DFT-PBEsol run on KRbMg2As2 (P4mm, no. 99) finished: hole conductivity effective mass (directional harmonic mean) = 0.599 mₑ, polycrystalline shear modulus in the Voigt-Reuss-Hill approximation = 17.84 GPa, aggregate Young's modulus Y (VRH) = 43.78 GPa, single-crystal elastic constant C11 = 66.95 GPa, single-crystal elastic constant C12 = 8.46 GPa
vdW-DF2 run on Be2Hg2STe3 (Pmm2, no. 25), (001) in-plane biaxial strain of -3% finished: V/N = 28.2 A^3/atom
DFT (LDA) run on Hf4Zr (I4/m, no. 87) finished: V/N = 20.9 A^3/atom
DFT-r2SCAN run on Zn8AgAu (P2/m) (remark: without LO-TO splitting) finished: top zone-centre optical mode = 206 cm-1
MACE-MPA-0 (machine-learned potential) run on CdPb3Se3Te (R3m, no. 160) finished: V/N = 34.5 A^3/atom
DFT-r2SCAN run on CsNa2Bi (Pmmn, no. 59), pressurized to 6 GPa (remark: doubtful: the result may have an error that comes from the set-up or the analysis) finished: lowest optical-branch frequency at the BZ center (negative for an imaginary mode) = 82.56 cm-1
r²SCAN-L run on Ge5Si (P3m1, no. 156), ε_[0001] = +0.8%, uniaxial finished: energy relative to the unstrained structure = -0.637 meV atom⁻¹, longitudinal stress in uniaxial tension (+) or compression (−) = 1.056 GPa
PET-OMat-S (machine-learned potential) run on Pt4Cu (I4/mmm, no. 139) finished: V/N = 14.9 A^3/atom
MACE-MPA-0 (machine-learned potential) run on AlLa2 (P4/mmm) finished: lowest optical-branch frequency at the BZ center (negative for an imaginary mode) = 50.36 cm-1
DFT-r2SCAN run on Lu4Au3Li (P4/mmm, no. 123) (remark: without LO-TO splitting) finished: top zone-centre optical mode = 342 cm-1
DFT-HSE06 run on MgCd2HgO4 (R3m) finished: calculated minimum direct band gap = 0.803 eV, hole conductivity effective mass (directional harmonic mean) = 0.529 mₑ
DD-RSH-CAM run on Sn2ZrF8 (C2/m), -2.4% biaxial strain in the (001) plane finished: calculated E_gap = 6.66 eV
DFT-r2SCAN run on Sn2SeS3 (R-3m) (remark: doubtful) finished: static dielectric constant κ = 13.3
DFT-HSE06 run on WMoRu2 (P4/mmm, no. 123) finished: DOS near E_F (about ±0.2 eV) = 0.755 states/eV per atom, average Fermi velocity = 7.487 10⁵ m/s
DFT-r2SCAN run on arsenopyrite-type iridium pernitride, (010) in-plane biaxial strain of +2.4% (remark: without LO-TO splitting) finished: top zone-centre optical mode = 830 cm-1
BEEF-vdW run on FeCo2Sn4 (I4/mmm, no. 139) finished: magnetization M = 0.31 μB per atom
TASK run on Y2SnTe4 (C2/m, no. 12) finished: hole conductivity effective mass (directional harmonic mean) = 0.481 mₑ
DFT (LDA) run on AuPdCuSn (I-4m2, no. 119) finished: calculated E_gap = 0.00 eV
DFT-HSE06 run on Zr2CoNi (P2_1/m, no. 11), +1% biaxial strain in (001), no Poisson relaxation finished: calculated E_gap = 0.00 eV
PBEsol+DMFT run on TaNiGa (F-43m, no. 216) finished: calculated E_gap = 0.21 eV
PET-OMAD-S (machine-learned potential) run on LN-type zinc metastannate finished: V/N = 11.3 A^3/atom
MACE-MPA-0 (machine-learned potential) run on BaSrTa4O12 (P2/m, no. 10) finished: polycrystalline shear modulus in the Voigt-Reuss-Hill approximation = 63.03 GPa, aggregate Young's modulus Y (VRH) = 162.7 GPa, maximum zone-centre vibrational frequency of the computational cell = 821.4 cm-1, Poisson's ratio from the Hill-averaged bulk and shear moduli = 0.290, polycrystalline longitudinal sound velocity = 5.330 km/s, transverse acoustic velocity v_T in polycrystalline form = 2.897 km/s
DFT-r2SCAN run on HgZn3STe3 (Amm2, no. 38) finished: lowest optical-branch frequency at the BZ center (negative for an imaginary mode) = 24.32 cm-1
DFT-r2SCAN run on Cs2Pb2STe2 (C2/m) finished: relative permittivity ε_r (electronic contribution, averaged over directions) = 6.048, mean long-wavelength refractive index = 2.459
DFT-PBEsol run on CuIn2AsSe2 (I-4m2, no. 119) finished: lowest optical-branch frequency at the BZ center (negative for an imaginary mode) = 42.08 cm-1, lattice thermal conductivity at 300 K, averaged over x, y and z = 7.513 W/m·K, κ_ph(300 K) perpendicular to the c axis = 8.211 W/m·K, isotopically pure lattice thermal conductivity κ_pure at 300 K, averaged over x, y and z = 7.551 W/m·K
DFT-PBEsol run on TiAuGa (F-43m, no. 216) finished: bulk modulus B_0 = 133 GPa
DFT-HSE06 run on Na2TlGaSe6 (Cm, no. 8) finished: calculated E_gap = 0.60 eV
DFT-HSE06 run on LaInGa (P3m1, no. 156) finished: DOS near E_F (about ±0.2 eV) = 0.399 states/eV per atom, average Fermi velocity = 6.104 10⁵ m/s, polycrystalline shear modulus in the Voigt-Reuss-Hill approximation = 45.43 GPa, aggregate Young's modulus Y (VRH) = 108.9 GPa, single-crystal elastic constant C11 = 140.7 GPa, single-crystal elastic constant C12 = 34.62 GPa
DFT-HSE06 run on Ba2LaRuO6 (R-3, no. 148) (remark: not the ground state; doubtful: two programs disagree under PBEsol) finished: lowest optical-branch frequency at the BZ center (negative for an imaginary mode) = 35.14 cm-1
PET-OMAD-S (machine-learned potential) run on TiIr2In (I4/mmm, no. 139) finished: V/N = 15.4 A^3/atom
PET-OMat-S (machine-learned potential) run on Mn2CoIn (F-43m, no. 216) (remark: not the ground state) finished: lowest optical-branch frequency at the BZ center (negative for an imaginary mode) = 151.5 cm-1
DFT-r2SCAN run on Zr2V2W3 (R-3m, no. 166) finished: basal-plane resistivity due to electron-phonon scattering at 300 K = 43.74 μΩ·cm, phonon resistivity ρ_ph parallel to c at T = 300 K = 38.41 μΩ·cm, λ_ep = 0.765, electron mean free path (EMFP) at 300 K = 2.627 nm